DFT results

Bi2RbBr7 (P-1, No. 2) by r2SCAN+rVV10 => low-frequency dielectric constant 13
CsSbO2 (C2/c, No. 15) by r²SCAN => electron effective mass m* 0.97 m_0
ZrNiPt2 (P4/mmm), pair: Ni Pt by PET-OMATPES, in a cluster expansion on structures that the potential relaxed and DFT didn't => order–disorder transition temperature from an MLIP-based cluster expansion 460 K, temperature at which the structure becomes fully disordered in a cluster expansion trained on machine-learning potential energies 490 K, antisite concentration at 1000 K from a cluster expansion fitted to a machine-learned potential 66.7 %, chemical ordering energy from a cluster expansion fitted to a machine-learning potential 25 meV per atom
Lu5Hg2N5 (I4/mmm) by r2SCAN+rVV10 => mass per unit volume 11.74 g/cc, decomposition energy ΔE_d (compound minus competing phases) 148 meV per atom, energy of cohesion 5.68 eV per atom, DOS at E_F 0.08 per eV per atom